Task: estimate the B3LYP-D4/C-PCM result for the first transition state in the aqueous cleavage of the Si-F bond of Si(OH)3-F by OH⁻ (4 further explicit waters, etchant at 1 mol/L, associative path; at this point: Si-O forms and 2 H transfers).
Answer: Si–F_LG distance (LG: leaving group) 1.672 Å, magnitude of the unstable-mode frequency 135 cm-1, bond-forming Si–O distance 2.110 Å and ∠(forming bond, bond to LG) 177 °

Q: What does ωB97X-V give for the saddle point for the gas-phase WH2(O)F2 + SiH4 → WH3(O)F + SiH3F ligand-exchange reaction (on the S = 0 spin surface)?
A: The r(Si–F) for the bond being formed is 1.89 Å and the Mayer bond order of the incipient Si···F bond is 0.53.

Q: What does ωB97X-D3(BJ) give for the transition state of the gas-phase protolysis SiF4 + CH3C(O)OH → SiF3OC(CH3)(O) + HF (singlet path)?
A: The breaking Si–F bond length is 2.12 Å, the Mayer bond order of the scissile silicon–fluorine bond is 0.39, the breaking H–O bond length is 1.36 Å, the Mayer bond order of the scissile hydrogen–oxygen bond is 0.31, the r(Si–O) for the bond being formed is 1.68 Å and the Mayer bond order of the incipient Si···O bond is 0.94.

Q: What does ωB97X-D3(BJ) give for the post-reaction complex for the gas-phase silyl transfer WOF4 + Si2Cl6 → WO(SiCl3)F3 + SiCl3F (2S+1 = 1)?
A: The silicon–fluorine distance for the bond that the reaction forms is 1.61 Å and the Mayer bond index of the Si-F bond that the reaction creates is 0.99.

Task: estimate the B3LYP-D4/C-PCM result for the second intermediate in the aqueous cleavage of the Si-F bond of Si(OH)3-F by water (2 further explicit waters, in pure water, associative path; at this point: adduct).
Answer: Si–F_LG distance (LG: leaving group) 1.753 Å

Task: estimate the B3LYP-D4/C-PCM result for the first intermediate in the aqueous cleavage of the Si-F bond of Si(OH)3-F by water (2 further explicit waters, in pure water, associative path; at this point: adduct).
Answer: Si–F_LG distance (LG: leaving group) 1.700 Å

Q: What does ωB97X-D3(BJ) give for the gas-phase ligand exchange SiF3CH2CH3 + Zn(C2H5)2 → SiF2(CH2CH3)2 + Zn(C2H5)F?
A: The length of the reacting Si–F bond in the first reactant is 1.59 Å, the Mayer's bond order for the reacting silicon-fluorine bond in the first-listed reactant is 1.15, the Hirshfeld charge q_Si in reactant 1 is 0.58 e, the d(Zn–C) of the reacting bond in the second reactant is 1.96 Å, the second-reactant Mayer bond order for the Zn–C bond that undergoes reaction is 0.97 and the Hirshfeld (stockholder) charge of zinc in the second reactant is 0.48 e.